rutile SnO<sub>2</sub>, Cu substituting for Sn by HSE → minimum Cu–O interatomic distance in charge state +1 1.94 Å, Cu dopant offset from the lattice site at q = +1 0.02 Å, minimum Cu–O interatomic distance in charge state 0 1.95 Å, Cu dopant offset from the lattice site at q = 0 0.08 Å, minimum Cu–O interatomic distance in charge state -1 2.02 Å, Cu dopant offset from the lattice site at q = -1 0.00 Å
titanium-doped wurtzite Al<sub>0.67</sub>Sc<sub>0.33</sub>N (18.8% of the cation sites) with 6.25% compensating cation vacancies, fully relaxed, single Al<sub>20</sub>Sc<sub>16</sub>Ti<sub>9</sub>N<sub>48</sub> SQS by r2SCAN+rVV10 → mass density ρ 3.591 g cm⁻³, ω<sub>eff</sub>,⊥ of the polar phonons (⊥ c) 576 cm^-1, effective polar phonon frequency (∥ c) 254 cm^-1
formation of the CF⁺/C⁻ ion pair in electron collisions with free C<sub>2</sub>F molecules, parent molecule: fluoroethynyl radical by r2SCAN-D4//ωB97X-D3(BJ) (remark: not checked against measurements) → thermochemical onset at 0 K 13.39 eV
amorphous InGaZnO<sub>4</sub> with 6.9 OH groups/nm², surface Ga atom (bonded to 3 O, and to Br of the adsorbate; 1.1 Å below the adsorbate-free surface's top heavy atom) beside reacted HBr (split into Br (on Ga) and H (on O)), at a coverage of 0.86/nm² by r2SCAN+rVV10 (remark: one small patch, and a learned potential made the glass; the surface is metastable, as it has a lower form; other products may be lower) → shortest Ga–O bond length 1.82 Å, length of the longest gallium–oxygen bond 1.90 Å, r(Ga_surf–Br_ads) 2.35 Å
hexagonal Zr<sub>5</sub>Sb<sub>3</sub>S (P6<sub>3</sub>/mcm), relaxed using the r2SCAN functional by HSE → areal ballistic conductance for transport normal to the (0001) plane 0.377 ×10¹⁵ S/m², areal ballistic conductance for transport normal to the (10-10) plane 0.233 ×10¹⁵ S/m², areal ballistic conductance for transport normal to the (11-20) plane 0.235 ×10¹⁵ S/m², areal ballistic conductance for transport normal to the (10-11) plane 0.343 ×10¹⁵ S/m²
3C-SiC (F-43m), Hf on Si's site, neutral by r2SCAN + T-matrix (remark: not checked against measurements) → phonon-scattering resonance frequency f<sub>res</sub> 3.6 THz
two-atom system of uncharged Cr and Kr in free space, lowest electronic state found, unrestricted calculation by scalar-relativistic r2SCAN → difference between the numbers of majority- and minority-spin electrons at 1.3 Å 4, difference between the numbers of majority- and minority-spin electrons at 1.4 Å 4, difference between the numbers of majority- and minority-spin electrons at 1.5 Å 4, difference between the numbers of majority- and minority-spin electrons at 1.6 Å 4, difference between the numbers of majority- and minority-spin electrons at 1.8 Å 6, difference between the numbers of majority- and minority-spin electrons at 2 Å 6
hydrolytic cleavage of the Si–N bond of Si(NH<sub>2</sub>)<sub>2</sub>-NH in the cyclic silicon nitride cluster Si(NH<sub>2</sub>)<sub>2</sub>NH(SiH<sub>2</sub>NH) by aqueous acid (H<sub>3</sub>O⁺), plus 3 explicit H2O, etchant conc. 1 M, proceeding associatively by PBE0-D3(BJ)/SMD//B3LYP-D4 (remark: this method missed its lab check; in ωB97M-V/SMD it lies below a neighboring minimum, so is no barrier from that side) → TS2 free energy referenced to the free reactants (H-transfer step, T = 25 °C) -20.0 kJ mol⁻¹, TS3 Gibbs energy vs. free reactants (2 H transfers, 25 °C) -22.7 kJ mol⁻¹
single Ru adatom on the Cu(111) surface whose outermost layer is one-quarter Au by GGA-PBEsol (remark: not checked against measurements; the added element's arrangement is assumed) → hopping barrier along the easiest diffusion direction 0.305 eV
(001) face of bare monoclinic WO<sub>3</sub>, ordered monolayer of the thiol C8H18S (R-SH → RS* + H*, R = octyl, H* on a surface anion), 2-molecule cell, 3.69 molecules/nm² by rev-vdW-DF2 (remark: this kind of calculation missed its lab check; such changes were mostly too negative; protons moved, so the layer isn't quite the equation's product) → work function change upon coating (vacuum level shift, no band bending) -1.85 eV
amorphous SiO2 with 4.1 OH per nm², reaction O-[C5H15N2Si]* + MoCl5 → O-MoCl4* + [C5H15N2Si]Cl at a full inhibitor layer of tris(dimethylamino)(methyl)silane (bound by SiMe(NMe2)3 + H* → SiC5H15N2* + C2H7N; 1.4 per nm²), less one molecule per cell,, 1.45 nm² cell by rev-vdW-DF2//r2SCAN+rVV10 (remark: not checked against measurements; one patch of a glass that a learned potential made; the slab has a lower form) → E<sub>TS</sub> relative to the separated reactants 1.82 eV, ΔE‡ (from the adsorbed state) 2.94 eV, E(adsorbed products) − E(separated reactants) -0.13 eV, ΔE<sub>rxn</sub> (separated reactants → separated products) 0.44 eV
Ti substituting for Al at the Σ5 (310)[001] symmetric tilt grain boundary in CsCl-type RuAl, substituting for Al 2.6 Å from the boundary plane, one solute atom per 0.84 nm² by r²SCAN (remark: not checked against measurements) → segregation energy E<sub>seg</sub> (zero: solute substituting in bulk RuAl, negative: bound) 0.19 eV
formation of the WF<sub>4</sub>⁺/O⁻ ion pair in electron collisions with free WOF<sub>4</sub> molecules by PBE0-D3(BJ)//ωB97X-D3(BJ) (remark: not checked against measurements) → thermochemical onset at 0 K 14.55 eV
SiClF3 adsorbed on Si-terminated TaSi2(10-12) by optB88-vdW//rev-vdW-DF2 (remark: the same calculation in rev-vdW-DF2 missed its lab check on binding energies) → ΔG of adsorption at 200 °C and a pressure of 10 Pa, harmonic adsorbate model 0.79 eV, ΔG of adsorption at 300 °C and a pressure of 10 Pa, harmonic adsorbate model 1.02 eV, ΔG of adsorption at 400 °C and a pressure of 10 Pa, harmonic adsorbate model 1.24 eV
second transition state for Si-N bond cleavage in the silicon nitride cluster model Si(NHSiH<sub>3</sub>)<sub>2</sub>(NH<sub>2</sub>)-NHSiH<sub>3</sub> by H<sub>3</sub>PO<sub>4</sub> in water, 3 further explicit waters, etchant at 1 mol/L, associative path; at this point: H transfer by B3LYP-D4/C-PCM → distance between the central Si and the leaving N 1.815 Å, imaginary-mode frequency ν<sub>i</sub> (magnitude) 860 cm^-1
a-InGaZnO (In:Ga:Zn = 2:1:2), O atom (bonded to 2 In, 1 Ga and 1 Zn; 3.13 Å from the defect) at an O vacancy holding one H (charge -1; as H on metal; the missing O was bonded to 3 In and 1 Ga; nearest metals Ga at 1.6 Å, In at 2.2 Å, In at 2.4 Å, In at 2.5 Å and Ga at 3.4 Å) by HSE06 on r2SCAN geometries (remark: such values missed their lab check; a learned potential made the glass; the structure isn't a minimum in HSE06; it may ionize in a larger cell; metals trap two of the electrons, and in HSE06 such forms are almost never as stable as charge +1) → ¹⁷O quadrupolar coupling constant C_Q -2.80 MHz
the gas-phase ion-pair formation e⁻ + TeBr4 → TeBr3⁺ + Br⁻ + e⁻ by B2GP-PLYP-D3(BJ)//ωB97X-D3(BJ) (remark: not checked against measurements) → thermochemical onset at 0 K 6.14 eV
NH<sub>2</sub> on Ir(111) bearing a (2×2) quarter layer of O at fcc sites, adsorbed without dissociation, 0.98/nm² by r2SCAN+rVV10 → deformation energy of the surface 0.37 eV, E(adsorbate in adsorbed geometry) − E(relaxed free adsorbate) 0.04 eV, adsorbate-slab interaction energy, excluding deformation energies -3.18 eV, nonlocal vdW term of the adsorption energy -0.20 eV, ΔZPE of adsorption 0.23 eV, maximum harmonic frequency of the adsorbate 3524 cm^-1
monoclinic ZrO2 (P21/c), Se on O's site, in its lowest form at each charge by DD-r2SCAN (remark: the supercell may bias an open shell's anisotropy; not checked against measurements) → slope of defect formation energy vs. (001) biaxial tensile strain, charge state -1, Fermi level at VBM -373 meV/%, ∂E<sub>form</sub>/∂ε for [100] uniaxial loading with free lateral relaxation, tensile strain positive, charge -1, Fermi energy at the VBM -68 meV/%
gas-phase dissociative ionization e⁻ + SiH2(NCMe) → SiH2⁺ + MeCN + 2 e⁻, NCMe: acetonitrile by B2GP-PLYP-D3(BJ)//ωB97X-D3(BJ) (remark: not checked against measurements) → thermochemical onset at 0 K 9.81 eV
gas-phase dissociative electron attachment e⁻ + Mg(tBu)Cl → Mg(tBu) + Cl⁻ by ωB97M-V//ωB97X-D3(BJ) (remark: not checked against measurements) → thermochemical onset at 0 K 1.25 eV
HfAl (Cmcm), interstitial Hf by RPBE + transition-state theory with r2SCAN vibrations (remark: the same calculation in r2SCAN missed its lab check on diffusion in compounds; its lowest form is Hf on Al's site plus Al interstitial) → log₁₀ of the defect's own diffusivity parallel to c (cm²/s, not multiplied by defect concentration) at 300 °C -14.4
otherwise hydrogen-saturated 2×1 silicon (001) surface, band of the Si-Cl stretch of Cl bonded to Si (mixed with the motion of the slab's own bonds; one mode per cell) at the reacting site before the step Cl* + H* → HCl(g) (with one atom from each of two neighbouring top atoms that aren't dimerised (SiH-Cl and GeH-H); each site atom also has an outer H), 2.4 nm² supercell by r2SCAN+rVV10 (remark: not checked against measurements; this method's intensities are noisy on Si and Ge, and weak ones by twofold or more) → IR band intensity per simulation cell (electric field along the surface normal) 24 km/mol
AlN, As substituting for N, charge +1, spin 1/2, about C3v symmetry, nucleus: As with 4 Al at 2.27 to 2.47 Å, part of the defect and with the most spin by r2SCAN on HSE06 geometries (remark: the isotropic part lacks core polarization; in a test radical the isotropic part was over 25% off the all-electron value) → A<sub>iso</sub>(⁷⁵As) -14.1 MHz, axial component T of the As-75 hyperfine tensor (A∥ = a<sub>iso</sub> + 2T) 197 MHz
tetragonal (P42/nmc) ZrO<sub>2</sub>:Zn with Zn at a cation-site fraction of 9.38% and compensating V_O at an O-site fraction of 4.69%, fully relaxed, single Zr<sub>29</sub>Zn<sub>3</sub>O<sub>61</sub> SQS by GGA-PBEsol (remark: the same calculation in r2SCAN+rVV10 missed its lab check; the tetragonal cell is distorted, and is tetragonal only on average) → one third of the trace of the static dielectric tensor at fixed strain 29.7, smallest eigenvalue of the static ε<sub>r</sub> tensor at zero strain change 26.7, median principal value of the static relative permittivity tensor, constant strain 29.3, ε<sub>max</sub>^S (static, largest principal value) 33.0
zinc-blende SiGe, vacancy–P complex (V<sub>Si</sub>–P<sub>Ge</sub>), an ordered alloy, charge 0, spin 1/2, about Cs symmetry, nucleus: Ge with 3 Si at 2.41 to 2.50 Å, 3.64 Å from the atom with the most spin, mean of 2 alike by PBEsol on HSE06 geometries → net unpaired spin inside the atomic Voronoi polyhedron 0.035 electrons
reaction iPr-amd* → CH3CH(CH2)NC(CH3)NCH(CH3)CH3* + H* on Co/Si-terminated CoSi(100), iPr-amd: N,N'-diisopropylacetamidinate by RPBE//rev-vdW-DF2 → reaction barrier measured from the adsorbed reactant 0.78 eV
gaseous TaCl4(OPh), name: tetrachloro(phenoxo)tantalum by r2SCAN-D4//ωB97X-D3(BJ) (remark: not checked against measurements) → vertical IP 8.80 eV, adiabatic ionization energy (AIE) 8.27 eV, electron affinity (vertical) 1.48 eV, adiabatic electron affinity EA_ad 2.00 eV, E(neutral) − E(anion) at the anion's equilibrium geometry 2.31 eV
amorphous In-Ga-Zn oxide (In:Ga:Zn = 3:1:1), O atom (bonded to 3 In and 1 Zn; 3.02 Å from the defect) at an O vacancy (charge 0; the missing O was bonded to 2 In and 1 Ga; nearest metals Ga at 1.6 Å, In at 1.9 Å, In at 2.6 Å, In at 3.5 Å and In at 3.7 Å) by r²SCAN (remark: not checked against measurements; a learned potential made the glass; it may ionize in a larger cell; with the core hole its sign may differ) → O 1s binding energy shift in the initial-state approximation, relative to the O mean in the pristine film -0.44 eV, O 1s BE shift (initial state only, same atom, defective minus pristine) -0.04 eV
GaN, H–Sc complex (H<sub>i</sub>–Sc<sub>Ga</sub>), charge +1, Cs symmetry, local vibrational mode: the 2nd highest of 5, a bend or wag of H across its bond to N by HSE06 at r2SCAN's lattice → harmonic frequency ω 1008 cm^-1
two-atom system of uncharged Nb and Pt in free space, lowest-energy electronic solution found, vs. two non-interacting atoms by scalar-relativistic LDA (remark: not checked against measurements) → two-body interaction energy at 0.35 Å separation 10684.7 eV, two-body interaction energy at 0.4 Å separation 7338.3 eV, two-body interaction energy at 0.45 Å separation 5121.4 eV, two-body interaction energy at 0.5 Å separation 3625.2 eV, two-body interaction energy at 0.6 Å separation 1954.8 eV, two-body interaction energy at 0.7 Å separation 1128.8 eV
an adlayer of C2H5 on Co(0001), 0.85 nm² cell by rev-vdW-DF2 (remark: not checked against measurements) → average formation energy per adsorbate at a coverage of 1.2 nm⁻², relative to gas-phase CH<sub>4</sub> and H<sub>2</sub> 1.00 eV, average formation energy per adsorbate at a coverage of 2.4 nm⁻², relative to gas-phase CH<sub>4</sub> and H<sub>2</sub> 1.03 eV, average formation energy per adsorbate at a coverage of 3.5 nm⁻², relative to gas-phase CH<sub>4</sub> and H<sub>2</sub> 1.05 eV, average formation energy per adsorbate at a coverage of 4.7 nm⁻², relative to gas-phase CH<sub>4</sub> and H<sub>2</sub> 1.07 eV, average formation energy per adsorbate at a coverage of 5.9 nm⁻², relative to gas-phase CH<sub>4</sub> and H<sub>2</sub> 1.22 eV, average formation energy per adsorbate at a coverage of 8.2 nm⁻², relative to gas-phase CH<sub>4</sub> and H<sub>2</sub> 1.51 eV